Computed values

SrCuZnGa<sub>2</sub> (space group I-4m2) | PET-OMAD-S (machine-learned potential) | volume 19.0 Å³/atom
MgSrZn<sub>2</sub>O<sub>4</sub> (space group I-42m) | SevenNet-l3i5 (machine-learned potential) | elastic constant C44 39.99 GPa | Poisson's ratio (Hill average) 0.339 | longitudinal speed of sound in a polycrystal 5.041 km/s | transverse speed of sound in a polycrystal 2.488 km/s | elastic Debye temperature 350.8 K